DFT results

Calculations on a Sn<sub>La</sub> center in hexagonal La<sub>2</sub>O<sub>3</sub> (charge -2, spin 1/2, about C1 symmetry, nucleus: La with 7 O at 2.32 to 2.81 Å, 4.03 Å from the atom with the most spin, mean of 2 alike) with DD-PBE0 on HSE06 geometries (remark: this charge is never the stable one) yield a Voronoi atomic spin population ρ of 0.005 electrons.
With HSE06, we obtain for the C<sub>Si</sub>-Na<sub>i</sub> complex in quartz (SiO<sub>2</sub>) (#154) (charge 0, spin 1/2, about C1 symmetry, nucleus: Si with 4 O at 1.60 to 1.65 Å, 2.69 Å from the atom with the most spin) a Voronoi atomic spin population ρ of 0.004 electrons, a net s-electron spin within the atom's projector augmented-wave sphere of 0.002 electrons, a p-orbital spin population in the atom's PAW sphere of 0.002 electrons and a d-orbital spin population in the atom's PAW sphere of 0.001 electrons.
Calculations on the Te<sub>Si</sub>-V<sub>Si</sub> complex in Si-I (charge 0, spin 1, about C3v symmetry, nucleus: Te with 3 Si at 2.60 Å, part of the defect, 3.53 Å from the atom with the most spin) with HSE06 (remark: the ground state is unsure) yield a Voronoi atomic spin population ρ of 0.029 electrons, a net s-electron spin within the atom's projector augmented-wave sphere of -0.003 electrons, a p-orbital spin population in the atom's PAW sphere of -0.011 electrons and a d-orbital spin population in the atom's PAW sphere of 0.014 electrons.
Calculations on S on O's site next to interstitial Cu in monoclinic HfO2 (P21/c) (charge +2, spin 1/2, on the O site with 3 Hf at a mean 2.08 Å, about C1 symmetry, nucleus: Hf with 7 O at 2.04 to 2.20 Å, 3.0 Å from the atom with the most spin) with r²SCAN on HSE06 geometries yield a Voronoi atomic spin population ρ of -0.002 electrons.
With r²SCAN on HSE06 geometries, we obtain for P on Si's site next to vanadium (V, which isn't a vacancy) on Si's site in 4H-SiC (P63mc) (4H polytype, charge 0, spin 1, on the quasi-cubic site of Si and the quasi-cubic site of Si, about C1 symmetry, nucleus: Si with 4 C at 1.83 to 1.93 Å, 3.08 Å from the atom with the most spin) a Voronoi atomic spin population ρ of 0.011 electrons.
With HSE06, we obtain for the Mo<sub>In</sub>-Si<sub>In</sub> complex in bixbyite In<sub>2</sub>O<sub>3</sub> (charge +2, spin 1, on the In site with 6 O at a mean 2.19 Å and the In site with 6 O at a mean 2.19 Å, about C1 symmetry, nucleus: Si with 4 O at 1.68 to 1.70 Å, part of the defect, 3.38 Å from the atom with the most spin) a Voronoi atomic spin population ρ of 0.002 electrons, a net s-electron spin within the atom's projector augmented-wave sphere of 0.001 electrons and a p-orbital spin population in the atom's PAW sphere of 0.001 electrons.
Calculations on the C<sub>O</sub>-Sc<sub>Hf</sub> complex in HfZrO<sub>4</sub> (#7) (polar orthorhombic phase, Hf and Zr in alternate (001) planes, charge +2, spin 1/2, on the O site with 1 Hf and 2 Zr at a mean 2.11 Å, about C1 symmetry, nucleus: Sc with 6 O at 2.04 to 2.17 Å and 1 C at 2.26 Å, part of the defect, 2.26 Å from the atom with the most spin) with PBEsol on HSE06 geometries yield a Voronoi atomic spin population ρ of 0.088 electrons.
Calculations on a Mo<sub>Zn</sub> center in wurtzite ZnO (charge +3, spin 1/2, about Cs symmetry, nucleus: Mo with 5 O at 1.79 to 2.16 Å, part of the defect and with the most spin) with PBEsol on HSE06 geometries yield a Voronoi atomic spin population ρ of 0.730 electrons.
With HSE06, we obtain for the Ti<sub>Mg</sub>-V<sub>Mg</sub> complex in periclase (MgO) (charge +1, spin 1/2, about Cs symmetry, nucleus: Ti with 6 O at 1.87 to 2.11 Å, part of the defect, 4.57 Å from the atom with the most spin) (remark: HSE06, which gave the structure, may spread the hole too far) a Voronoi atomic spin population ρ of -0.001 electrons and a d-orbital spin population in the atom's PAW sphere of -0.001 electrons.
Calculations on La on Zr's site next to a vacancy of O in monoclinic ZrO2 (P21/c) (charge -2, spin 1/2, on the O site with 3 Zr at a mean 2.09 Å, about C1 symmetry, nucleus: Zr with 7 O at 2.11 to 2.26 Å, 3.27 Å from the atom with the most spin) with r²SCAN on HSE06 geometries yield a Voronoi atomic spin population ρ of 0.142 electrons.
Calculations on the N<sub>P</sub>-V<sub>Ga</sub> complex in zinc blende GaP (#216) (charge -1, spin 1, about C3v symmetry, nucleus: P with 4 Ga at 2.36 to 2.39 Å, 3.93 Å from the atom with the most spin, mean of 6 alike) with r²SCAN on HSE06 geometries yield a Voronoi atomic spin population ρ of 0.041 electrons.
With PBEsol on HSE06 geometries, we obtain for the As<sub>N</sub>-Mn<sub>Ga</sub> complex in wurtzite GaN (charge -1, spin 5/2, about C3v symmetry, nucleus: Mn with 3 N at 2.05 Å and 1 As at 2.35 Å, part of the defect and with the most spin) a Voronoi atomic spin population ρ of 4.175 electrons.